{"compound": "(001)-oriented In2HfO5 surface", "space_group": "Cmcm", "system": "t_film = 10.7 Å", "method": "r²SCAN+D3(BJ)", "calculated band gap [eV]": 2.65}
{"compound": "CaSiN2", "space_group": "I-42d", "system": "(110) surface, 5.5 Å film", "method": "HSE06", "calculated smallest direct gap [eV]": 3.557, "experiment": "bulk CaSiN2 (orthorhombic, Pbca): optical gap 4.16 eV (approximate value, diffuse reflection spectrum)"}